At the PBE0-D3(BJ)/SMD//B3LYP-D4 level, the combined attack of HF and H$_{3}$O⁺ on an In(OH)F(H$_{2}$O)-OIn(OH)$_{2}$(H$_{2}$O) cluster representing In$_{2}$O$_{3}$ with In–O bond rupture in aqueous medium (3 additional H2O treated explicitly, pre-associated etchant at 1 mol dm⁻³, initial addition of the new group to the metal as an alternative to the lowest route found) (remark: this method missed its lab check; the metal has fewer neighbors than in many solids, so may react far more easily than its film; the metal may hold too few waters; ωB97M-V's barriers on metals are below measured ones; forms with a further bridge, which can be much lower, were left out) shows a Gibbs free energy barrier at 25 °C (largest rise from the reactants or any preceding minimum) of 40.1 kJ/mol. At the LC-ωPBE-D3(BJ)/SMD//B3LYP-D4 level, the aqueous oxidation of the Si-H bond of Si(NH2)3-H (a cluster model of hydrogen-rich nitride or polysilazane) by HO2⁻ (3 further explicit waters, etchant at 1 mol/L, multistep oxidation) (remark: this method missed its lab check) shows a complexation free energy at 25 °C (reactant complex minus separated reactants) of 15.4 kJ/mol, a Gibbs energy of activation Δ‡G for TS1 measured from the isolated reactants (formation of the Si-O bond, 25 °C) of 41.1 kJ/mol, a G(adduct intermediate) − G(separated reactants) at 25 °C of 24.9 kJ/mol, a relative Gibbs energy of TS2 at 25 °C (forming H-O, breaking Si-H and O-O, transferring H, separated reactants = 0) of 89.1 kJ/mol and a relative free energy of the product complex (PC) at 25 °C, with the sum of the isolated reactants set to zero of -437.2 kJ/mol. At the transition-state theory on rev-vdW-DF2//r²SCAN+rVV10 level, the reaction HfCp(NMe2)3 → C11H22HfN3* + H* (by C-H scission; HfCp(NMe2)3 = (cyclopentadienyl)tris(dimethylamido)hafnium) at a full inhibitor layer of 1,2,4-triazole (bound by triazole → C2H2N3* + ½ H2; 5.4 per nm²) on bare Cu(111) (1.48 nm² cell, gas at 10 Pa) (remark: not checked against measurements; an unconfirmed saddle; assumes that the H is carried off; the inhibitors move aside, over an unknown barrier; with estimated vibrations) shows a log10(net TOF / s⁻¹) at 150 °C, without competing reactions of -4.2, a log10(net TOF / s⁻¹) at 250 °C, without competing reactions of -3.8 and a log10(net TOF / s⁻¹) at 350 °C, without competing reactions of -3.6. According to r2SCAN, vacancy-mediated molybdenum diffusion in RuTi (space group Pm$\bar{3}$m) (replacing titanium, with a titanium-site vacancy as its partner) (remark: not checked against measurements; activation energies built on it missed their lab check) has a 3D migration barrier of 3.28 eV and a highest transition-state energy among the impurity hops, referenced to the ground-state impurity–vacancy complex of 3.28 eV. According to HSE06 on r²SCAN geometries, an O atom (bonded to 4 In at 2.05 to 2.41 Å) in In-Ga-Zn oxide (amorphous, 10:1:1 metal atomic ratio) (sample 2, generated by quenching, no defect introduced) (remark: such values missed their lab check; a learned potential made the glass) has a ¹⁷O quadrupolar coupling constant C_Q of 2.19 MHz. According to PBEsol on r²SCAN geometries, a single interstitial Li atom in a-TiN (starting positions at the largest voids, after relaxation, mean over sites) (remark: not checked against measurements; a learned potential made the glass; the glass settled further at some sites) has a solution energy with bulk lithium as the reference state of -0.69 eV. According to PBEsol, a fluorine interstitial defect in bromellite (BeO) (at the energy minimum of the migration path) (remark: a rival form or path lies close; not checked against measurements) has a lowest principal value of the defect elastic dipole, q = -1, Fermi energy at the valence-band maximum (expansion positive) of 15.6 eV, a middle of the three eigenvalues of the elastic dipole P, charge state q = -1, Fermi level pinned at the VBM, P > 0 for expansion of 19.1 eV and a largest principal value of the elastic dipole tensor in charge state -1 with the Fermi level at the VBM (positive for lattice expansion) of 19.1 eV. At the RPBE//rev-vdW-DF2 level, atomic oxygen adsorbed on ruthenium (10$\bar{1}$1) (remark: the same calculation in rev-vdW-DF2 missed its lab check) shows a formation energy referenced to gas-phase H$_{2}$O and H$_{2}$ of -0.33 eV. According to PBEsol, CaNiGe$_{2}$ (space group Cmcm) (DFT-r2SCAN optimised structure, c$_{0}$ < a$_{0}$ < b$_{0}$) has an areal ballistic conductance for transport normal to the (111) plane of 0.622 ×10¹⁵ S/m². At the r²SCAN+rVV10 level, EtSH adsorbed on bare Pd(111) (coverage 0.95 per nm², intact) shows a substrate deformation energy E$_{def}$,sub of 0.10 eV, an adsorbate deformation energy of 0.03 eV, an adsorbate-slab interaction energy, excluding deformation energies of -1.70 eV and a non-local dispersion part of the adsorption energy of -0.42 eV. According to binary-encounter-Bethe (BEB) theory on Hartree-Fock orbitals with an ωB97M-V threshold, gaseous TeF3 (name: tellurium trifluoride) (remark: not checked against measurements) has a σ$_{max}$ (total electron-impact ionization) of 6.37 Å² and a position of the maximum in the electron ionisation cross-section of 105 eV. At the rev-vdW-DF2//r²SCAN+rVV10 level, the reaction AsH2C(CH3)3(g) → AsHC(CH3)3* + H* (dissociative adsorption) at two top atoms that surface each other across a trough (bare Si and bare Si) on otherwise H-covered Si(110) (1.25 nm² cell) (remark: not checked against measurements) shows an overall reaction energy, from the separated reactants to the product of -2.63 eV. At the harmonic transition-state theory on RPBE//rev-vdW-DF2 level, CH$_{2}$CHCH(ads) → CHCHCH(ads) + H(ads) on CoSi$_{2}$(110) with mixed Co/Si termination shows a lg(k$_{fwd}$/s⁻¹) at 200 °C of 4.9, a lg(k$_{fwd}$/s⁻¹) at 300 °C of 6.4, a lg(k$_{fwd}$/s⁻¹) at 400 °C of 7.5 and a log10 of the reverse reaction rate per site in s⁻¹ at unit coverages and 300 °C of 3.4. According to rev-vdW-DF2, the reaction Al(acac)(CH3)2* → Al(acac)(CH3)* + CH3* on Al/Rh-terminated RhAl(110) (acac: acetylacetonate) (remark: the saddle has no imaginary mode on a rigid slab; an earlier saddle may be higher) has a breaking Al-C bond distance at the TS of 2.92 Å, a Bader charge on the adsorbate in the transition state (net) of -1.01 e and an E$_{ZPE}$(TS) − E$_{ZPE}$(IS) of -0.02 eV. At the optB88-vdW//rev-vdW-DF2 level, Si$_{2}$H$_{6}$(ads) → SiH$_{3}$SiH$_{2}$(ads) + H(ads) on CoSi(100) with mixed Co/Si termination (remark: the same calculation in rev-vdW-DF2 missed its lab check; the barrier may be too low, as DFT didn't follow the whole path; it probably has a faster way to split) shows an intrinsic activation energy of the surface step, from the adsorbed reactant of 0.23 eV and an E$_{a}$,app (from the gas-phase reactant) of -1.82 eV. According to r2SCAN, an O atom (bonded to 2 In and 2 Ga at 1.92 to 2.15 Å) in In-Ga-Zn oxide (amorphous, 1:4:1 metal atomic ratio) (sample 1, generated by quenching, no defect introduced) (remark: such values missed their lab check; a learned potential made the glass) has a ¹⁷O quadrupolar coupling constant C_Q of 2.33 MHz and a η$_{Q}$ of 0.74. According to optB86b-vdW on r²SCAN geometries, a platinum interstitial defect in HfN (space group Fm$\bar{3}$m) (remark: not checked against measurements; it pushes an atom of N off its site) has an impurity formation energy of Pt with μ_Pt = E$_{bulk}$(Pt) of 8.75 eV. At the r2SCAN level, O on Se's site next to a vacancy of W in 2H-WSe2 (space group P63/mmc) (2H polytype, at the measured lattice, charge -2) (remark: the ground state's spin is unsure) shows an average Bader charge of 2 W atoms 3.5 Å from the defect center of 1.15 e, a Q_Se (Bader, single atom at r = 4.1 Å from the defect centre) of -0.56 e, a Q_Se (Bader, single atom at r = 4.2 Å from the defect centre) of -0.56 e and an average Bader charge of 2 W atoms 4.3 Å from the defect center of 1.12 e. At the RPA@PBEsol//r²SCAN+rVV10 level, HF adsorbed on an α-cristobalite SiO$_{2}$(101) slab carrying 4.9 Si-CH$_{3}$ per nm² (molecular adsorption, coverage 0.61 nm⁻²) (remark: not checked against measurements) shows an adsorption energy, defined as E(adsorbate/surface) − E(surface) − E(free adsorbate) of -0.31 eV. According to LAK + Boltzmann transport with a constant relaxation time, SrTl (space group Pm$\bar{3}$m) (DFT-r2SCAN optimised crystal structure) (remark: the same calculation in r2SCAN missed its lab check on Hall coefficients for a constant mean free path) has an ordinary R$_{H}$ at 295 K (low-field limit, negative if electron-like) of 0.965 ×10⁻¹⁰ m³/C. At the DD-PBE0 on HSE06 geometries level, a nitrogen vacancy adjacent to phosphorus incorporated on the silicon sublattice in β-Si$_{3}$N$_{4}$ (charge -1, spin 1/2, on the N site with 3 Si at a mean 1.74 Å, about C1 symmetry, nucleus: Si with 4 N at 1.73 to 1.74 Å, 3.14 Å from the atom with the most spin) (remark: this charge is never the stable one) shows a Voronoi atomic spin population ρ of 0.009 electrons. According to r²SCAN ΔSCF, sodium incorporated on the zinc sublattice adjacent to magnesium incorporated on the zinc sublattice in wurtzite ZnO (space group P6$_{3}$mc) (charge -1, atom: Mg with 4 O at 1.91 to 1.97 Å, part of the defect) (remark: such values missed their lab check, which had only other elements; the frozen core may make Mg's shifts 10 to 20% too large) has a Mg 2p XPS chemical shift vs. Mg on the Zn site (q = 0) of -0.56 eV, an initial-state contribution to the Mg 2p core-level shift relative to substitutional Mg on the Zn site in charge state 0 of -0.55 eV and a Mg 2p XPS shift due to final-state effects (referenced to magnesium substituting for zinc in the 0 charge state) of -0.01 eV. At the r²SCAN on HSE06 geometries level, a nitrogen-on-aluminum antisite in w-AlN (charge +1, spin 1/2, about Cs symmetry, nucleus: Al with 4 N at 1.86 to 2.11 Å, 3.12 Å from the atom with the most spin) shows a Voronoi atomic spin population ρ of 0.017 electrons. At the ωB97X-D3(BJ) level, gaseous In(CH3O)F2 shows a molecular dipole moment of 2.43 D. According to transition-state theory on HSE06-D3(BJ)//r²SCAN+rVV10, the reaction O-H* + Ru(tmm)(CO)3 → O-Ru(CO)3(tmm·H)* (Ru(tmm)(CO)3 = tricarbonyl(trimethylenemethane)ruthenium) on amorphous Si2N2O with 1.7 NH2, 3.4 OH and 3.4 NH per nm² (1.18 nm² cell, gas at 10 Pa) (remark: r2SCAN+rVV10 missed its lab check on sticking probabilities; its edge-sharing tetrahedra may be unusually reactive; one patch of a glass that a learned potential made; the product can fall back, so it assumes a further step that takes 1 s; the slab has a lower form) has a log10(net TOF / s⁻¹) at 150 °C, without competing reactions of -8.9, a log10(net TOF / s⁻¹) at 250 °C, without competing reactions of -9.9, a log10(net TOF / s⁻¹) at 350 °C, without competing reactions of -10.5 and a log10(net TOF / s⁻¹) at 450 °C, without competing reactions of -11.0. According to r²SCAN with HSE06 band edges, Ce on Li's site in ferroelectric LiNbO3 (space group R3c) (in the growth that favours it most, with chemical potentials relative to the elements of -4.56 eV for Ce and -1.75 eV for Li) (remark: the defect may not keep this charge in a larger cell; an unsure finite-size correction; not checked against measurements) has a formation energy E$_{f}$ of the defect with charge +4 for a Fermi level at the top of the valence band of -9.33 eV. At the ωB97M-V/SMD//B3LYP-D4 level, the aqueous reaction HCl + [Si(OH)3(OIn(OH)3)]⁻ → Si(OH)4 + [InCl(OH)3]⁻ (purely implicit solvation in pure water, undissociated molecules at 1 M) (remark: checked against only a few measurements) shows a G(products) − G(reactants) at 25 °C of -76.3 kJ/mol and an electronic reaction energy of -66.7 kJ/mol. According to r²SCAN+rVV10, a free-standing (-111) film of 3 cation layers cut from monoclinic (P21/c) Hf0.5Zr0.5O2 (Hf and Zr in alternate planes, with 4 × (O replaced by 2 F) on each face per 44 Å² cell) (remark: not checked against measurements) has a mean bond length of F bound to 3 cations (inside the film) of 2.31 Å and a mean Bader charge of F bound to 3 cations (inside the film) of -0.80 e. According to HSE06, an ordinary Si–Si bond with additional S in the vicinity of the interface of SiO$_{2}$ with (001) silicon (model 2) (1.9 Å from interface 1 on the Si side) (remark: one site in one model; one charge is only metastable; the passivant doesn't stay bonded at the defect; the defect moves or rebonds away from this site; this method missed its lab check) has a thermodynamic transition level ε(+2/0) relative to the Si valence band maximum of -0.36 eV and a thermodynamic transition level ε(+1/0) relative to the Si valence band maximum of -0.62 eV. According to DD-PBE0 + transition-state theory with r²SCAN prefactors, V_O in amorphous In-Ga-Zn-O (In:Ga:Zn = 1:1:2 at. ratio) (162-atom supercell, sample 6) (remark: a learned potential made the glass; not checked against measurements) has a log10 of the defect diffusivity in cm²/s, charge +2, 100 °C of -15.8, a log10 of the defect diffusivity in cm²/s, charge +2, 200 °C of -12.8, a log10 of the defect diffusivity in cm²/s, charge +2, 300 °C of -10.8 and a log10 of the defect diffusivity in cm²/s, charge +2, 400 °C of -9.4. At the r2SCAN level, V$_{\mathrm{Rh}}$-mediated Si$_{\mathrm{Rh}}$ diffusion in face-centered cubic Rh (path: the lowest for long-range travel) (remark: the same calculation in PBEsol missed its lab check) shows a lowest eigenvalue of the saddle-point elastic dipole tensor relative to the orientation-averaged ground state (positive for lattice expansion) of 0.1 eV, an intermediate principal value of the saddle-point elastic dipole tensor relative to the orientation-averaged ground state (positive = expansive) of 3.2 eV and a maximum eigenvalue of the elastic dipole difference P$_{saddle}$ − ⟨P$_{gs}$⟩, with ⟨ ⟩ the average over orientations (positive = expansive) of 10.7 eV. At the ωB97M-V//ωB97X-D3(BJ) level, the gas-phase dissociation GeMe2(iPr)⁻ → GeMe(iPr) + CH3⁻ (remark: not checked against measurements) shows an energy change on dissociation at 0 K of 3.33 eV.